Calculated properties

According to DD-PBE0 on HSE06 geometries, interstitial B in diamond cubic Si in Fd-3m (charge 0, spin 1/2, about Cs symmetry, nucleus: Si with 1 B at 2.02 Å and 3 Si at 2.35 to 2.38 Å, 2.02 Å from the atom with the most spin) (remark: this charge is never the stable one; the isotropic part lacks core polarization) has an isotropic ²⁹Si hyperfine parameter A_iso of -23.5 MHz and a ²⁹Si anisotropic hyperfine parameter b (with A∥ = a + 2b) of -0.71 MHz.
According to PBEsol on HSE06 geometries, the arsenic-hydrogen pair (As_Si–Hᵢ) in 4H-silicon carbide (4H polytype, charge +1, spin 1/2, on the quasi-cubic site of Si, about Cs symmetry, nucleus: Si with 4 C at 1.87 to 1.89 Å, 3.04 Å from the atom with the most spin, mean of 2 alike) (remark: this charge is never the stable one; the isotropic part lacks core polarization) has an isotropic ²⁹Si hyperfine parameter A_iso of -21.6 MHz and a ²⁹Si anisotropic hyperfine parameter b (with A∥ = a + 2b) of -2.11 MHz.